Compound	Space group	Theory	Result
Ta4CN	P-3m1, trigonal	SevenNet-l3i5 (machine-learned potential)	elastic constant C44 91.57 GPa; Poisson's ratio (Hill average) 0.346; longitudinal speed of sound in a polycrystal 5.058 km/s; transverse speed of sound in a polycrystal 2.454 km/s; elastic Debye temperature 342.1 K
rubidium rhodium telluride RbRhTe2	R-3m, rhombohedral	PET-OMat-S (machine-learned potential)	elastic constant C44 19.11 GPa; Poisson's ratio (Hill average) 0.278; longitudinal speed of sound in a polycrystal 3.381 km/s; transverse speed of sound in a polycrystal 1.874 km/s; elastic Debye temperature 199.7 K
Ba2SrAs2	P-3m1	N12	elastic constant C44 18.94 GPa; highest zone-centre vibration of the computed cell 137.8 cm⁻¹; energy of mixing from Sr3As2 and Ba3As2 in the P-3m1 structure 25.81 meV/atom; Poisson's ratio (Hill average) 0.313; longitudinal speed of sound in a polycrystal 3.183 km/s; transverse speed of sound in a polycrystal 1.660 km/s
hafnium tantalum gallium carbide HfTaGaC	P-3m1, trigonal	PET-MAD-S 1.6 (machine-learned potential)	elastic constant C44 126.7 GPa; Poisson's ratio (Hill average) 0.229; longitudinal speed of sound in a polycrystal 4.995 km/s; transverse speed of sound in a polycrystal 2.961 km/s; elastic Debye temperature 394.5 K